According to r²SCAN, an O atom (bonded to 2 In and 2 Zn; 3.13 Å from the defect) at an O vacancy holding one H (charge +1; as H on metal; the missing O was bonded to 1 In, 1 Ga and 1 Zn; nearest metals Ga at 1.5 Å, Zn at 2.4 Å, In at 3.3 Å, Zn at 3.4 Å and Zn at 3.4 Å) in low-density amorphous structure of InGaZnO4 at 5.24 grams per cubic centimetre (remark: such values missed their lab check; a learned potential made the glass) has a ¹⁷O quadrupolar coupling constant C_Q of 2.92 MHz and a η (EFG) of 0.83.

At the r²SCAN on r²SCAN+rVV10 geometries level, a free-standing (111) slab of polar orthorhombic (Pca21) HfO2 with 3 cation layers (polar axis along c, 1×2 supercell, 1 O²⁻ transferred from the negative to the positive surface per 90 Å²) (remark: not checked against measurements) shows a specific surface energy (mean of both faces) of 1.44 J m⁻², a ΔE vs. bulk monoclinic (P21/c) of 732.2 meV per cation, a bulk energy of the parent phase with respect to monoclinic P21/c bulk of 61.7 meV per cation, a ΔE per added surface charge pair vs. the bare slab (ΔE < 0 is favorable) of 0.085 eV and a vacuum level step across the film (positive-polarization side minus negative-polarization side) of 0.21 eV.

According to r²SCAN-D4//ωB97X-D3(BJ), the gas-phase EI fragmentation pathway SnF3Br + e⁻ → SnF3 + Br⁺ + 2e⁻ (remark: not checked against measurements) has a 0 K thermochemical threshold energy of 14.83 eV.

According to RPBE-D3//r²SCAN+rVV10, MgCp2 adsorbed on fluorinated β-Ga2O3(010), with 2.9 terminal F and 8.7 bridging F per nm² (molecularly adsorbed at 0.73 per nm²) (remark: not checked against measurements; partly dissociated, with a bond stretched by over 18%; the surface is metastable, as it has a lower form; a bond of the surface opens) has an E_ads (negative for stable adsorption) of -2.75 eV.

At the ωB97M-V//ωB97X-D3(BJ) level, the gas-phase ligand exchange Ru(C2H5)Cp(CO)2 + AlH(CH3)2 → RuHCp(CO)2 + Al(C2H5)(CH3)2 (remark: not checked against measurements) shows a Δ_rH(298 K) of -60.3 kJ/mol, a ΔG_rxn (100 °C, 1 bar) of -65.4 kJ/mol, a ΔG_rxn (200 °C, 1 bar) of -66.6 kJ/mol, a ΔG_rxn (300 °C, 1 bar) of -67.8 kJ/mol and a ΔG_rxn (400 °C, 1 bar) of -68.9 kJ/mol.

At the r²SCAN + a Boltzmann size-effect model level, cubic AlAgLi2 (F-43m) ((111) single crystal, transport along [10-1], fully diffuse surface scattering (p = 0)) (remark: not checked against measurements; its bulk resistivity comes from a calculation that missed its lab check) shows an electrical resistivity at T = 295 K for a square cross-section interconnect line with 5 nm width of 25.2 μΩ·cm, an electrical resistivity at T = 295 K for a square cross-section interconnect line with 10 nm width of 15.7 μΩ·cm and an electrical resistivity at T = 295 K for a square cross-section interconnect line with 20 nm width of 11.0 μΩ·cm.

At the rev-vdW-DF2//r²SCAN+rVV10 level, the reaction O-H* + Ru(PhEt)(Et-chd) → O-Ru(Et-chd)(PhEt·H)* (Ru(PhEt)(Et-chd) = (1-ethyl-1,4-cyclohexadiene)(ethylbenzene)ruthenium) on amorphous SiO2 film surface with an areal OH density of 4.1/nm² (surface cell area 1.45 nm²) (remark: not checked against measurements; one patch of a glass that a learned potential made; the slab has a lower form) shows a reaction energy before product desorption, relative to the separated reactants of -0.82 eV.

According to r²SCAN, a freestanding 0.44 nm thick membrane with (100) surface orientation, made of cubic CoSi2 (Fm-3m) (3 atomic planes, top and bottom surfaces terminated by silicon) (remark: not checked against measurements) has an energy per atom relative to the bulk crystal at 0 K (excess atoms referenced to diamond-structure Si) of 0.717 eV/atom and a surface energy per nominal area at 0 K (excess atoms referenced to diamond-cubic Si) of 2.03 J m⁻².

According to RPA@PBEsol on r²SCAN+rVV10 geometries, an antiparallel bilayer of boron phosphide on MoS2 in AbA Cb stacking (site order bottom to top, uppercase = anion, coherently strained layers) (remark: not checked against measurements; sensitive to the layer spacing, which this method didn't relax) has an energy relative to AbA Ba stacking of -25.04 meV per unit cell.

At the ωB97M-V//ωB97X-D3(BJ) level, gaseous TaF4(OH2) (name: aquatetrafluorotantalum) (remark: not checked against measurements) shows an adiabatic ionisation energy of 6.64 eV.

At the r²SCAN-D4//rev-vdW-DF2 level, solid Mo(C8H10)(CO)3 (C8H10 has SMILES Cc1cccc(C)c1) (molecular crystal, space group P21/m, Z = 2 in the primitive cell, hypothetical structure based on the Cr analogue) (remark: the same calculation in rev-vdW-DF2 missed its lab check on differences between like compounds; melting and decomposition are ignored; this method overstates metal-organics' vapor pressures, on average over tenfold) shows a base-10 logarithm of the vapor pressure in Pa at 25 °C of -1.5, a base-10 logarithm of the vapor pressure in Pa at 75 °C of 1.0, a base-10 logarithm of the vapor pressure in Pa at 125 °C of 2.8, a base-10 logarithm of the vapor pressure in Pa at 175 °C of 4.3 and an equilibrium sublimation temperature at p = 1 Torr of 377 K.

At the r²SCAN level, Si-terminated MnP-type NiSi(001) under a thin melt-quenched Al2O3 layer (overlayer of 49 atoms/nm², averaged over 2 samples, substrate cut with its top layer 0.59 Å above the next (Ni) layer, surface cell area 103 Å²) (remark: not checked against measurements; a learned potential made the layer; the bare face reconstructs in this cell) shows a fraction of reflected electrons with conserved in-plane wavevector of 0.41 and an interband share of electron reflection of 0.44.